First-principles data

Crystal  Symmetry  Case  Functional  Density of states within about 0.4 eV of the Fermi energy [states/eV per atom]
V₄InGaC₂  P3̄m1, no. 164  periodic 2/2 multilayer  SCAN+rVV10  0.606
TaNbCo  P4/nbm, no. 125  periodic 2/2 multilayer  HSE06 hybrid DFT  0.662